r2SCAN+rVV10 gives the etch step *TaO + *F → TaOF(g) (the Ta is an adatom, and takes F from the terrace) on Ta(110) with 0.8 F per nm² on its terrace (1.23 nm² cell) a r(Ta-F) at the TS, bond formed of 2.37 Å, a Ta-F distance at the transition state, a bond that the reaction breaks, shorter of two of 2.63 Å, a Ta–F distance at the saddle point, longer of two bonds broken by the reaction of 4.12 Å and a lower bound for the TS imaginary mode (magnitude) of 135 cm^-1.